Calculated properties

ωB97M-V//ωB97X-D3(BJ) predicts that gaseous TeO2 (name: tellurium dioxide) has an adiabatic electron affinity of 2.31 eV.
CCSD(T)//ωB97X-D3(BJ) predicts that gaseous CoS (name: cobalt monosulfide) (remark: not checked against measurements; a ground state's spin is unsure) has an adiabatic electron affinity of 1.65 eV and an anion vertical detachment energy of 1.76 eV.
ωB97M-V//ωB97X-D3(BJ) gives gaseous Ge(allyl) (name: (allyl)germanium) (remark: not checked against measurements) an adiabatic electron affinity of 0.63 eV.
ωB97M-V//ωB97X-D3(BJ) gives gaseous SnH3(NMe2) (name: (dimethylamido)trihydridotin) (remark: not checked against measurements; the ion is at best metastable) an adiabatic electron affinity of -0.21 eV and an anion vertical detachment energy of 1.26 eV.
ωB97M-V//ωB97X-D3(BJ) gives gaseous In(NiPr2) (name: (diisopropylamido)indium) (remark: not checked against measurements) an adiabatic electron affinity of 0.05 eV.
ωB97M-V//ωB97X-D3(BJ) gives gaseous InH(hmds) (name: (bis(trimethylsilyl)amido)hydridoindium) (remark: not checked against measurements) an adiabatic electron affinity of 2.01 eV.
ωB97M-V//ωB97X-D3(BJ) gives gaseous TiCl2(NHtBu) (name: (tert-butylamido)dichlorotitanium) (remark: not checked against measurements) an adiabatic electron affinity of 1.33 eV.
r²SCAN-D4//ωB97X-D3(BJ) predicts that gaseous Li(O2CH) (name: (formato)lithium) (remark: not checked against measurements; more diffuse functions might bind the anion more) has an adiabatic electron affinity of 0.25 eV and an anion vertical detachment energy of 0.27 eV.
ωB97M-V//ωB97X-D3(BJ) gives gaseous Ru(PH3) (name: (phosphine)ruthenium) (remark: not checked against measurements; a species has a lower, rearranged form; a ground state's spin is unsure; spin-contaminated) an adiabatic electron affinity of 0.39 eV.
ωB97M-V//ωB97X-D3(BJ) gives gaseous SiHMe2Cl (name: chlorodimethylsilane) (remark: the ion is at best metastable) an adiabatic electron affinity of -0.79 eV.
r²SCAN-D4//ωB97X-D3(BJ) predicts that gaseous NHiPr (name: isopropylaminyl radical) (remark: this method's mean absolute error is over its lab check's limit) has an adiabatic electron affinity of 0.61 eV.
ωB97M-V//ωB97X-D3(BJ) predicts that gaseous Ni(CO)3(py) (name: tricarbonyl(pyridine)nickel) (remark: not checked against measurements) has an adiabatic electron affinity of 0.31 eV and an anion vertical detachment energy of 0.40 eV.
r²SCAN-D4//ωB97X-D3(BJ) gives gaseous TiMeF2 (name: difluoro(methyl)titanium) (remark: not checked against measurements; a ground state's spin is unsure) an adiabatic electron affinity of 0.73 eV and an anion vertical detachment energy of 1.10 eV.
r²SCAN-D4//ωB97X-D3(BJ) predicts that gaseous AsI2 (name: arsenic diiodide) (remark: not checked against measurements; a ground state's spin is unsure) has an adiabatic electron affinity of 1.93 eV.
ωB97M-V//ωB97X-D3(BJ) predicts that gaseous ZnCl(SMe2) (name: chloro(dimethyl sulfide)zinc) (remark: not checked against measurements) has an adiabatic electron affinity (the anion is in loosely held pieces) of 1.92 eV.
ωB97M-V//ωB97X-D3(BJ) gives gaseous Mo(CO)(CNMe) (name: carbonyl(methyl isocyanide)molybdenum) (remark: not checked against measurements; unsure, as CCSD(T) disagrees; a ground state's spin is unsure) an adiabatic electron affinity of 0.90 eV.
ωB97M-V//ωB97X-D3(BJ) gives gaseous Fe(NO)2 (name: dinitrosyliron) (remark: not checked against measurements; spin-contaminated; a species has a lower electronic state than the one used; the ion may have a lower form) an adiabatic electron affinity of 0.99 eV and an anion vertical detachment energy of 1.91 eV.
r²SCAN-D4//ωB97X-D3(BJ) gives gaseous BH3(OH2) (name: aquatrihydridoboron) (remark: not checked against measurements; the ion is at best metastable; a dipole-bound anion wouldn't show in this basis) an adiabatic electron affinity (the anion is in loosely held pieces) of 0.23 eV.
r²SCAN-D4//ωB97X-D3(BJ) predicts that gaseous C2H3 (name: vinyl radical) (remark: this method's mean absolute error is over its lab check's limit) has an adiabatic electron affinity of 0.46 eV.
ωB97M-V//ωB97X-D3(BJ) predicts that gaseous Mo(O)Me (name: methyloxomolybdenum) (remark: not checked against measurements; a ground state's spin is unsure) has an adiabatic electron affinity of 1.08 eV and an anion vertical detachment energy of 1.08 eV.
CCSD(T)//ωB97X-D3(BJ) gives gaseous WBr (name: tungsten monobromide) (remark: not checked against measurements; includes a large, rough spin-orbit shift; a ground state's spin is unsure) an adiabatic electron affinity of 1.73 eV and an anion vertical detachment energy of 1.78 eV.
ωB97M-V//ωB97X-D3(BJ) gives gaseous CF3CF2CHCH (remark: not checked against measurements) an adiabatic electron affinity of 1.83 eV.
ωB97M-V//ωB97X-D3(BJ) gives gaseous C6HF4 (SMILES Fc1[c]c(F)c(F)cc1F) (remark: not checked against measurements) an adiabatic electron affinity of 3.02 eV.
ωB97M-V//ωB97X-D3(BJ) gives gaseous SiF2Br2 (name: dibromodifluorosilane) (remark: not checked against measurements) an adiabatic electron affinity of 0.88 eV and an anion vertical detachment energy of 2.84 eV.
r²SCAN-D4//ωB97X-D3(BJ) gives gaseous SiHFBrI (name: bromofluoroiodosilane) (remark: not checked against measurements) an adiabatic electron affinity of 1.13 eV and an anion vertical detachment energy of 2.66 eV.
PBE0-D3(BJ)//ωB97X-D3(BJ) predicts that gaseous Ir(OH) (name: hydroxoiridium) (remark: not checked against measurements; a ground state's spin is unsure) has an adiabatic electron affinity of 1.23 eV.
PBE0-D3(BJ)//ωB97X-D3(BJ) predicts that gaseous MoMe3 (name: trimethylmolybdenum) (remark: not checked against measurements; a ground state's spin is unsure) has an adiabatic electron affinity of 0.26 eV and an anion vertical detachment energy of 1.19 eV.
B2GP-PLYP-D3(BJ)//ωB97X-D3(BJ) gives gaseous SiFCl2Br (name: bromodichlorofluorosilane) (remark: not checked against measurements) an adiabatic electron affinity of 0.77 eV and an anion vertical detachment energy of 2.79 eV.
r²SCAN-D4//ωB97X-D3(BJ) predicts that gaseous Ni(CO)4 (name: tetracarbonylnickel) (remark: not checked against measurements; the ion is at best metastable) has an adiabatic electron affinity of 0.49 eV and an anion vertical detachment energy of 1.26 eV.
PBE0-D3(BJ)//ωB97X-D3(BJ) gives gaseous SiH2(PMe3) (name: dihydrido(trimethylphosphine)silicon) (remark: not checked against measurements; the ion is at best metastable; a dipole-bound anion wouldn't show in this basis) an adiabatic electron affinity (the anion is in loosely held pieces) of -0.40 eV.
PBE0-D3(BJ)//ωB97X-D3(BJ) predicts that gaseous FeO(OH)2 (name: dihydroxooxoiron) (remark: not checked against measurements; the double hybrid and the other functionals disagree) has an adiabatic electron affinity of 2.59 eV.
B2GP-PLYP-D3(BJ)//ωB97X-D3(BJ) predicts that gaseous Ir(PF3) (name: (trifluorophosphine)iridium) (remark: not checked against measurements; includes a large, rough spin-orbit shift; a ground state's spin is unsure) has an adiabatic electron affinity of 1.44 eV and an anion vertical detachment energy of 1.65 eV.